First-principles data

crystal & space group & system & theory & remark & E_form [eV] \\
\hline
AgAuNi2Sn4 & C2/m, monoclinic & Au_Ni⁰, 32-atom cell, from the pure elements & optB88-vdW & doubtful: it includes the strain energy of another functional's geometry & 0.58 \\
MgScSe2 & P-3m1, trigonal & Se_i⁰, 36-atom cell, from the pure elements & DFT-LDA & doubtful: it includes the strain energy of another functional's geometry & 0.82 \\
Fe3Ni3PdPt & P4mm, tetragonal & Ni_Fe⁰ (next to 4 Fe, 4 Ni and 4 Pd), 32-atom cell, from the pure elements & HSE06 hybrid DFT & doubtful: it includes the strain energy of another functional's geometry & 0.10 \\
Au2Cu2SbSn & I4mm, tetragonal & V_Au⁰ (next to 1 Au, 4 Cu, 4 Sb and 1 Sn), 30-atom cell, from the pure elements & HSE06 hybrid DFT & doubtful: it includes the strain energy of another functional's geometry & 0.64 \\
In2SSe & P-3m1, trigonal & V_In⁰ (next to 1 In and 3 Se), 32-atom cell, from the pure elements & PET-OMat-S+D3(BJ) (machine-learned potential) & - & 2.68 \\
Pb4SeSnTe4 & I4mm, tetragonal & V_Pb⁰ (site 4 of 4), 30-atom cell, from the pure elements & DFT (PBEsol) & - & 1.83 \\
AlIn6P5Sb2 & P1, triclinic & O_i⁰, 28-atom cell, from the pure elements & MS0 & doubtful: it includes the strain energy of another functional's geometry & -2.90 \\
Fe6Ge6Mg & P6/mmm, hexagonal & V_Ge⁰ (site 2 of 3), 39-atom cell, from the pure elements & DFT (PBEsol) & - & 2.03 \\
Al3CuNb2 & R-3m, rhombohedral & V_Al⁰, 24-atom cell, from the pure elements & PET-OMat-S (machine-learned potential) & - & 2.03 \\
Ta8W & I4/mmm & neutral Ta vacancy (8-fold site), 27-atom cell, W-rich & PET-MAD-S 1.6 (machine-learned potential) & - & 2.64 \\
Ge4Ni3PtSr2 & P-4m2, tetragonal & V_Ge⁰ (site 2 of 3), 30-atom cell, from the pure elements & r2SCAN meta-GGA & doubtful & 1.87 \\
Cd3K2P4Sn & P1, triclinic & Ar_i⁰, 30-atom cell, from the pure elements & HSE06 hybrid DFT & doubtful: it includes the strain energy of another functional's geometry & 2.56 \\
Cu4W & Pm, monoclinic & O_i⁰, 30-atom cell, Cu-rich & vdW-DF-cx & doubtful: it includes the strain energy of another functional's geometry & -2.40 \\
Sn2GeSi & P63mc & neutral Si-on-Sn antisite (next to 1 Si and 3 Sn), 32-atom cell, from the pure elements & HSE06 hybrid DFT & doubtful: it includes the strain energy of another functional's geometry & -0.14 \\
CaInMg & P31m, trigonal & Mg_Ca⁰, 27-atom cell, from the pure elements & HSE06 hybrid DFT & doubtful: it includes the strain energy of another functional's geometry & 0.81 \\
FeNbRu2 & Fm-3m, cubic & V_Ru⁰, 32-atom cell, from the pure elements & SevenNet-l3i5 (machine-learned potential) & - & 1.60 \\
Cu8Sb & I4/mmm, tetragonal & B_i⁰, 27-atom cell, Cu-rich & r2SCAN meta-GGA & - & 1.57 \\
GaMgPt2 & I4/mmm, tetragonal & V_Ga⁰, 32-atom cell, from the pure elements & DFT (PBEsol) & - & 1.41 \\
NbSn3S8 & - & neutral Sn vacancy (site 2 of 2) in a sheet, 36-atom cell, from the pure elements & SOGGA & doubtful: it includes the strain energy of another functional's geometry & 4.72 \\
NiC2N2S2 & C2/m & neutral C interstitial, 42-atom cell, from the pure elements & r2SCAN+rVV10 & - & 2.68 \\
Br4HgNa2 & Cmmm, orthorhombic & V_Br⁰ (4-fold site), 28-atom cell, from the pure elements & HSE06 hybrid DFT & doubtful: it includes the strain energy of another functional's geometry & 2.51 \\
Li2BaMnV2O8 & P-3 & neutral O vacancy (4-fold site), 42-atom cell, from the pure elements & r2SCAN meta-GGA & - & 5.63 \\
AgF6HfK & P312, trigonal & Ag_i⁰, 27-atom cell, from the pure elements & DFT (PBEsol) & - & 2.38 \\
Ca4Au3Sb & I4/mmm & neutral Ca vacancy, 32-atom cell, from the pure elements & DFT (PBEsol) & doubtful & 2.11 \\